First-principles data

1. Hf₅Rh₂In₄ in Pbam, crystal structure from r2SCAN, cell edges c, a, b in order of increasing length: r2SCAN + spin-orbit coupling + Boltzmann transport with a constant mean free path (remark: not checked against measurements) three-axis-averaged transverse orbital Δρ/ρ(0) at Bℓ = 100 T nm (ℓ the mean free path) 5.6 %, three-axis-averaged transverse orbital Δρ/ρ(0) at Bℓ = 1000 T nm (ℓ the mean free path) 150 %, relative resistivity change from orbital motion in a longitudinal magnetic field, averaged over three axes at Bℓ = 100 T nm 1.3 %, relative resistivity change from orbital motion in a longitudinal magnetic field, averaged over three axes at Bℓ = 1000 T nm 14 %
2. WCoP in Pnma, r2SCAN structure, axes b < a < c: HSE06 + Boltzmann transport with a constant mean free path (remark: not checked against measurements) three-axis-averaged transverse orbital Δρ/ρ(0) at Bℓ = 100 T nm (ℓ the mean free path) 1.7 %, three-axis-averaged transverse orbital Δρ/ρ(0) at Bℓ = 1000 T nm (ℓ the mean free path) 44 %, relative resistivity change from orbital motion in a longitudinal magnetic field, averaged over three axes at Bℓ = 100 T nm 0.53 %, relative resistivity change from orbital motion in a longitudinal magnetic field, averaged over three axes at Bℓ = 1000 T nm 11 %
3. B19 MoRh, at the r2SCAN equilibrium geometry, lattice constants ordered b < a < c: r2SCAN + spin-orbit coupling + Boltzmann transport with a constant mean free path (remark: not checked against measurements; the lattice has imaginary phonons at 295 K in one or more functionals) three-axis-averaged transverse orbital Δρ/ρ(0) at Bℓ = 100 T nm (ℓ the mean free path) 1.2 %, three-axis-averaged transverse orbital Δρ/ρ(0) at Bℓ = 1000 T nm (ℓ the mean free path) 26 %, relative resistivity change from orbital motion in a longitudinal magnetic field, averaged over three axes at Bℓ = 100 T nm 0.23 %, relative resistivity change from orbital motion in a longitudinal magnetic field, averaged over three axes at Bℓ = 1000 T nm 4.6 %
4. Nb₂Se in C2/m, r2SCAN-relaxed structure, b < c < a: LAK + Boltzmann transport with a constant mean free path (remark: not checked against measurements) three-axis-averaged transverse orbital Δρ/ρ(0) at Bℓ = 100 T nm (ℓ the mean free path) 3.7 %, three-axis-averaged transverse orbital Δρ/ρ(0) at Bℓ = 1000 T nm (ℓ the mean free path) 93 %, relative resistivity change from orbital motion in a longitudinal magnetic field, averaged over three axes at Bℓ = 100 T nm 1.8 %, relative resistivity change from orbital motion in a longitudinal magnetic field, averaged over three axes at Bℓ = 1000 T nm 43 %
5. NbBe₁₂ in I4/mmm, r2SCAN-relaxed structure: PBEsol + Boltzmann transport with a constant mean free path (remark: not checked against measurements) three-axis-averaged transverse orbital Δρ/ρ(0) at Bℓ = 100 T nm (ℓ the mean free path) 2.5 %, three-axis-averaged transverse orbital Δρ/ρ(0) at Bℓ = 1000 T nm (ℓ the mean free path) 50 %, relative resistivity change from orbital motion in a longitudinal magnetic field, averaged over three axes at Bℓ = 100 T nm 1.3 %, relative resistivity change from orbital motion in a longitudinal magnetic field, averaged over three axes at Bℓ = 1000 T nm 25 %
6. Ba₂Bi₃ in Immm, r2SCAN-relaxed structure, a < b < c: LAK + Boltzmann transport with a constant mean free path (remark: not checked against measurements; without dispersion, so weakly bound layers or chains may lie too far apart) three-axis-averaged transverse orbital Δρ/ρ(0) at Bℓ = 100 T nm (ℓ the mean free path) 2.0 %, three-axis-averaged transverse orbital Δρ/ρ(0) at Bℓ = 1000 T nm (ℓ the mean free path) 46 %, relative resistivity change from orbital motion in a longitudinal magnetic field, averaged over three axes at Bℓ = 100 T nm 1.3 %, relative resistivity change from orbital motion in a longitudinal magnetic field, averaged over three axes at Bℓ = 1000 T nm 21 %
7. A15 Nb₃Ga in Pm3̄n, r2SCAN-relaxed structure: r2SCAN + spin-orbit coupling + Boltzmann transport with a constant mean free path (remark: not checked against measurements; the lattice has imaginary phonons at 295 K in one or more functionals) three-axis-averaged transverse orbital Δρ/ρ(0) at Bℓ = 100 T nm (ℓ the mean free path) 2.7 %, three-axis-averaged transverse orbital Δρ/ρ(0) at Bℓ = 1000 T nm (ℓ the mean free path) 67 %, relative resistivity change from orbital motion in a longitudinal magnetic field, averaged over three axes at Bℓ = 100 T nm 0.79 %, relative resistivity change from orbital motion in a longitudinal magnetic field, averaged over three axes at Bℓ = 1000 T nm 9.8 %
8. tetragonal SnP, r2SCAN-relaxed structure: HSE06 + Boltzmann transport with a constant mean free path (remark: not checked against measurements) three-axis-averaged transverse orbital Δρ/ρ(0) at Bℓ = 100 T nm (ℓ the mean free path) 0.32 %, three-axis-averaged transverse orbital Δρ/ρ(0) at Bℓ = 1000 T nm (ℓ the mean free path) 13 %, relative resistivity change from orbital motion in a longitudinal magnetic field, averaged over three axes at Bℓ = 100 T nm 0.068 %, relative resistivity change from orbital motion in a longitudinal magnetic field, averaged over three axes at Bℓ = 1000 T nm 2.8 %
9. Mg₂Rh₅GeB₂ in P4/mbm, r2SCAN-relaxed structure: LAK + Boltzmann transport with a constant mean free path (remark: not checked against measurements) three-axis-averaged transverse orbital Δρ/ρ(0) at Bℓ = 100 T nm (ℓ the mean free path) 4.6 %, three-axis-averaged transverse orbital Δρ/ρ(0) at Bℓ = 1000 T nm (ℓ the mean free path) 91 %, relative resistivity change from orbital motion in a longitudinal magnetic field, averaged over three axes at Bℓ = 100 T nm 2.2 %, relative resistivity change from orbital motion in a longitudinal magnetic field, averaged over three axes at Bℓ = 1000 T nm 41 %
10. Pt₅Se₄ in P2₁/c, at the r2SCAN equilibrium geometry, lattice constants ordered b < a < c: HSE06 + Boltzmann transport with a constant mean free path (remark: not checked against measurements) three-axis-averaged transverse orbital Δρ/ρ(0) at Bℓ = 100 T nm (ℓ the mean free path) 3.5 %, three-axis-averaged transverse orbital Δρ/ρ(0) at Bℓ = 1000 T nm (ℓ the mean free path) 82 %, relative resistivity change from orbital motion in a longitudinal magnetic field, averaged over three axes at Bℓ = 100 T nm 2.4 %, relative resistivity change from orbital motion in a longitudinal magnetic field, averaged over three axes at Bℓ = 1000 T nm 47 %
11. Rh₂Ga₉ in Pc, at the r2SCAN equilibrium geometry, lattice constants ordered b < a < c: r2SCAN + Boltzmann transport with a constant mean free path (remark: not checked against measurements) three-axis-averaged transverse orbital Δρ/ρ(0) at Bℓ = 100 T nm (ℓ the mean free path) 3.3 %, three-axis-averaged transverse orbital Δρ/ρ(0) at Bℓ = 1000 T nm (ℓ the mean free path) 67 %, relative resistivity change from orbital motion in a longitudinal magnetic field, averaged over three axes at Bℓ = 100 T nm 1.4 %, relative resistivity change from orbital motion in a longitudinal magnetic field, averaged over three axes at Bℓ = 1000 T nm 25 %
12. Mg₅In₂ in Ibam, crystal structure from r2SCAN, cell edges c, a, b in order of increasing length: HSE06 + Boltzmann transport with a constant mean free path (remark: not checked against measurements) three-axis-averaged transverse orbital Δρ/ρ(0) at Bℓ = 100 T nm (ℓ the mean free path) 4.6 %, three-axis-averaged transverse orbital Δρ/ρ(0) at Bℓ = 1000 T nm (ℓ the mean free path) 78 %, relative resistivity change from orbital motion in a longitudinal magnetic field, averaged over three axes at Bℓ = 100 T nm 2.4 %, relative resistivity change from orbital motion in a longitudinal magnetic field, averaged over three axes at Bℓ = 1000 T nm 27 %
13. Sr2N in R-3m, r2SCAN structure: r2SCAN + spin-orbit coupling + Boltzmann transport with a constant mean free path (remark: not checked against measurements; without dispersion, so weakly bound layers or chains may lie too far apart) three-axis-averaged transverse orbital Δρ/ρ(0) at Bℓ = 100 T nm (ℓ the mean free path) 0.20 %, three-axis-averaged transverse orbital Δρ/ρ(0) at Bℓ = 1000 T nm (ℓ the mean free path) 15 %, relative resistivity change from orbital motion in a longitudinal magnetic field, averaged over three axes at Bℓ = 100 T nm 0.16 %, relative resistivity change from orbital motion in a longitudinal magnetic field, averaged over three axes at Bℓ = 1000 T nm 14 %
14. NbPtSi in Pnma, r2SCAN structure, axes b < a < c: LAK + Boltzmann transport with a constant mean free path (remark: not checked against measurements) three-axis-averaged transverse orbital Δρ/ρ(0) at Bℓ = 100 T nm (ℓ the mean free path) 2.7 %, three-axis-averaged transverse orbital Δρ/ρ(0) at Bℓ = 1000 T nm (ℓ the mean free path) 75 %, relative resistivity change from orbital motion in a longitudinal magnetic field, averaged over three axes at Bℓ = 100 T nm 1.8 %, relative resistivity change from orbital motion in a longitudinal magnetic field, averaged over three axes at Bℓ = 1000 T nm 34 %
15. Mg₂Au in Pnma, at the r2SCAN equilibrium geometry, lattice constants ordered b < a < c: HSE06 + Boltzmann transport with a constant mean free path (remark: not checked against measurements) three-axis-averaged transverse orbital Δρ/ρ(0) at Bℓ = 100 T nm (ℓ the mean free path) 4.1 %, three-axis-averaged transverse orbital Δρ/ρ(0) at Bℓ = 1000 T nm (ℓ the mean free path) 67 %, relative resistivity change from orbital motion in a longitudinal magnetic field, averaged over three axes at Bℓ = 100 T nm 2.4 %, relative resistivity change from orbital motion in a longitudinal magnetic field, averaged over three axes at Bℓ = 1000 T nm 35 %
16. WC-type TaN, r2SCAN-relaxed structure: r2SCAN + Boltzmann transport with a constant mean free path (remark: not checked against measurements; its Fermi surface is small, so slight doping could change this greatly) three-axis-averaged transverse orbital Δρ/ρ(0) at Bℓ = 100 T nm (ℓ the mean free path) 2.1 %, three-axis-averaged transverse orbital Δρ/ρ(0) at Bℓ = 1000 T nm (ℓ the mean free path) 140 %, relative resistivity change from orbital motion in a longitudinal magnetic field, averaged over three axes at Bℓ = 100 T nm 0.030 %, relative resistivity change from orbital motion in a longitudinal magnetic field, averaged over three axes at Bℓ = 1000 T nm 0.60 %
17. LaAu₂Si₂ in I4/mmm, r2SCAN-relaxed structure: PBEsol + Boltzmann transport with a constant mean free path (remark: not checked against measurements) three-axis-averaged transverse orbital Δρ/ρ(0) at Bℓ = 100 T nm (ℓ the mean free path) 0.56 %, three-axis-averaged transverse orbital Δρ/ρ(0) at Bℓ = 1000 T nm (ℓ the mean free path) 24 %, relative resistivity change from orbital motion in a longitudinal magnetic field, averaged over three axes at Bℓ = 100 T nm 0.47 %, relative resistivity change from orbital motion in a longitudinal magnetic field, averaged over three axes at Bℓ = 1000 T nm 21 %
18. WAl₁₂ in Im3̄, r2SCAN-relaxed structure: r2SCAN + Boltzmann transport with a constant mean free path (remark: not checked against measurements) three-axis-averaged transverse orbital Δρ/ρ(0) at Bℓ = 100 T nm (ℓ the mean free path) 4.3 %, three-axis-averaged transverse orbital Δρ/ρ(0) at Bℓ = 1000 T nm (ℓ the mean free path) 100 %, relative resistivity change from orbital motion in a longitudinal magnetic field, averaged over three axes at Bℓ = 100 T nm 2.5 %, relative resistivity change from orbital motion in a longitudinal magnetic field, averaged over three axes at Bℓ = 1000 T nm 42 %
19. NiRhP in P6̄2m, r2SCAN-relaxed structure: LAK + Boltzmann transport with a constant mean free path (remark: not checked against measurements) three-axis-averaged transverse orbital Δρ/ρ(0) at Bℓ = 100 T nm (ℓ the mean free path) 0.96 %, three-axis-averaged transverse orbital Δρ/ρ(0) at Bℓ = 1000 T nm (ℓ the mean free path) 43 %, relative resistivity change from orbital motion in a longitudinal magnetic field, averaged over three axes at Bℓ = 100 T nm 0.19 %, relative resistivity change from orbital motion in a longitudinal magnetic field, averaged over three axes at Bℓ = 1000 T nm 4.6 %
20. orthorhombic CuSe, r2SCAN-relaxed structure, a < b < c: PBEsol + Boltzmann transport with a constant mean free path (remark: not checked against measurements) three-axis-averaged transverse orbital Δρ/ρ(0) at Bℓ = 100 T nm (ℓ the mean free path) 0.92 %, three-axis-averaged transverse orbital Δρ/ρ(0) at Bℓ = 1000 T nm (ℓ the mean free path) 31 %, relative resistivity change from orbital motion in a longitudinal magnetic field, averaged over three axes at Bℓ = 100 T nm 0.48 %, relative resistivity change from orbital motion in a longitudinal magnetic field, averaged over three axes at Bℓ = 1000 T nm 6.6 %
21. rock-salt LuTe in Fm-3m, r2SCAN structure: r2SCAN + Boltzmann transport with a constant mean free path (remark: not checked against measurements; without dispersion, so weakly bound layers or chains may lie too far apart; the lattice has imaginary phonons at 295 K in one or more functionals) three-axis-averaged transverse orbital Δρ/ρ(0) at Bℓ = 100 T nm (ℓ the mean free path) 0.81 %, three-axis-averaged transverse orbital Δρ/ρ(0) at Bℓ = 1000 T nm (ℓ the mean free path) 14 %, relative resistivity change from orbital motion in a longitudinal magnetic field, averaged over three axes at Bℓ = 100 T nm 0.46 %, relative resistivity change from orbital motion in a longitudinal magnetic field, averaged over three axes at Bℓ = 1000 T nm 3.2 %
22. TiPdGe in Pnma, at the r2SCAN equilibrium geometry, lattice constants ordered b < a < c: LAK + Boltzmann transport with a constant mean free path (remark: not checked against measurements; its Fermi surface is small, so slight doping could change this greatly) three-axis-averaged transverse orbital Δρ/ρ(0) at Bℓ = 100 T nm (ℓ the mean free path) 6.0 %, three-axis-averaged transverse orbital Δρ/ρ(0) at Bℓ = 1000 T nm (ℓ the mean free path) 210 %, relative resistivity change from orbital motion in a longitudinal magnetic field, averaged over three axes at Bℓ = 100 T nm 0.95 %, relative resistivity change from orbital motion in a longitudinal magnetic field, averaged over three axes at Bℓ = 1000 T nm 17 %
23. NaHg₂ in P6/mmm, r2SCAN-relaxed structure: r2SCAN + Boltzmann transport with a constant mean free path (remark: not checked against measurements; the lattice has imaginary phonons at 295 K in one or more functionals) three-axis-averaged transverse orbital Δρ/ρ(0) at Bℓ = 100 T nm (ℓ the mean free path) 1.0 %, three-axis-averaged transverse orbital Δρ/ρ(0) at Bℓ = 1000 T nm (ℓ the mean free path) 27 %, relative resistivity change from orbital motion in a longitudinal magnetic field, averaged over three axes at Bℓ = 100 T nm 0.33 %, relative resistivity change from orbital motion in a longitudinal magnetic field, averaged over three axes at Bℓ = 1000 T nm 7.7 %
24. Ni₂Ta₉S₆ in P6̄2m, r2SCAN-relaxed structure: HSE06 + Boltzmann transport with a constant mean free path (remark: not checked against measurements) three-axis-averaged transverse orbital Δρ/ρ(0) at Bℓ = 100 T nm (ℓ the mean free path) 3.0 %, three-axis-averaged transverse orbital Δρ/ρ(0) at Bℓ = 1000 T nm (ℓ the mean free path) 73 %, relative resistivity change from orbital motion in a longitudinal magnetic field, averaged over three axes at Bℓ = 100 T nm 0.94 %, relative resistivity change from orbital motion in a longitudinal magnetic field, averaged over three axes at Bℓ = 1000 T nm 13 %